Simulation summary

## Se vacancy with added O near the interface of amorphous Al₂O₃ on monolayer WSe₂, defect depth 1.6 Å from interface 1, host monolayer WSe₂
HSE06+D3(BJ) results
remark: one site in one model; one charge is only metastable; includes a wider rearrangement of the stack; an unsure charge correction; this method missed its lab check
CTL (-2/-3) referenced to the VBM of single-layer WSe₂: 1.85 eV